We ran HSE on tetragonal ordered Mg0.5Hg0.5Se (space group No. 122) and found that its calculated energy band gap is 1.64 eV.
When monoclinic BiBr48Sb15 (space group No. 8) is calculated with HSE06+D3, the calculated energy band gap is 3.77 eV.
We ran HSEsol on Cd7BeIn16Br32 (space group C2/m) and found that its calculated energy band gap is 2.48 eV.
When RuAsTe (space group P21/c) is calculated with DD-r²SCANH with spin-orbit coupling, the calculated energy band gap is 1.33 eV.
When triclinic AgF6Ti (space group No. 2) is calculated with HSE, the calculated energy band gap is 2.95 eV.
We ran r²SCANh on ZrSnNb2(PO4)6 (space group R3) and found that its calculated energy band gap is 4.52 eV.
We ran HSE on orthorhombic CeCs2O3 (space group No. 36) and found that its calculated energy band gap is 4.00 eV.
When cubic CdLu2O4 (space group No. 227) is calculated with HSE, the calculated energy band gap is 3.83 eV.
We ran r²SCAN on cubic HfMnNi6 (space group No. 225) and found that its calculated energy band gap is 0.00 eV.
We ran r²SCAN on monoclinic BaO2·8H2O (space group No. 15) and found that its calculated energy band gap is 4.36 eV.
We ran r²SCAN on hexagonal BCSc (space group No. 194) and found that its calculated energy band gap is 0.00 eV.
When orthorhombic CuRb2TaTe4 (space group No. 70) is calculated with HSE, the calculated energy band gap is 1.54 eV.
When tetragonal Al2Se4Te (space group No. 87) is calculated with HSE, the calculated energy band gap is 2.19 eV.
When tetragonal tribarium silicate (space group No. 140) is calculated with r²SCAN, the calculated energy band gap is 4.01 eV.
We ran HSE on orthorhombic CuInMgTe3 (space group No. 20) and found that its calculated energy band gap is 1.49 eV.
We ran r²SCAN on cubic CoSiV6 (space group No. 200) and found that its calculated energy band gap is 0.00 eV.
When Sr24CrHf3O32 (space group P4/mmm) is calculated with r²SCAN, the calculated energy band gap is 0.85 eV.
When triclinic Al3N5Sr3 (space group No. 2) is calculated with DD-RSH-CAM with spin-orbit coupling, the calculated energy band gap is 3.93 eV.
We ran r²SCAN on orthorhombic Al4As2O9 (space group No. 55) and found that its calculated energy band gap is 4.34 eV.
When nickel(II) orthosilicate olivine is calculated with r²SCAN+U+rVV10, the calculated energy band gap is 3.89 eV.
When tetragonal PbTe2 (space group No. 140) is calculated with HSE06 with spin-orbit coupling, the calculated energy band gap is 0.00 eV.
We ran G0W0 with spin-orbit coupling on triclinic GeO5SnSr (space group No. 2) and found that its calculated energy band gap is 5.11 eV.
We ran HSE on triclinic AgCu3In4Te8 (space group No. 1) and found that its calculated energy band gap is 1.00 eV.
When CuGeAsSe (space group R3m) is calculated with HSE, the calculated energy band gap is 0.00 eV.
When monoclinic Al2P4Sr3 (space group No. 15) is calculated with HSE06 with spin-orbit coupling, the calculated energy band gap is 1.95 eV.
We ran HSE on trigonal AlO6SbTh (space group No. 149) and found that its calculated energy band gap is 5.75 eV.
We ran HSE on triclinic C4H4I2 (space group No. 2) and found that its calculated energy band gap is 3.47 eV.
When tetragonal Cl2TeTl4 (space group No. 122) is calculated with r²SCAN+rVV10, the calculated energy band gap is 1.29 eV.
We ran HSE on monoclinic ErF5Sr (space group No. 15) (remark: 4f levels left out) and found that its calculated energy band gap is 9.62 eV.
We ran HSE on orthorhombic BaO4Tb2 (space group No. 62) (remark: 4f levels left out) and found that its calculated energy band gap is 4.72 eV.
We ran HSE on orthorhombic O17Pb15Ti (space group No. 25) and found that its calculated energy band gap is 1.93 eV.
We ran HSE on monoclinic AgBr4Mn (space group No. 14) and found that its calculated energy band gap is 0.19 eV.